MgYZr2C [P4/mmm, #123] by r2SCAN → formation energy -0.36 eV atom⁻¹
Ni3CuAl4 [P4/mmm] by PBEsol → formation energy -0.57 eV atom⁻¹
SrNiCuZn [R3m, #160] by r2SCAN → formation energy -0.17 eV atom⁻¹
strontium peroxide (SrO2) [C2/c, #15] by TPSS (remark: doubtful: it includes the strain energy of another functional's geometry) → formation energy -1.95 eV atom⁻¹; vs experimental value: SrO2 (I4/mmm): formation enthalpy -153.6 kcal/mol (298 K)